crystal  symmetry  case  theory  adsorption energy of CO by HSE06 [eV]
Zn2GeSe4 (001)  I-4, No. 82  slab: large  the study of adsorption in HSE06 (starting from r²SCAN's structures)  -0.29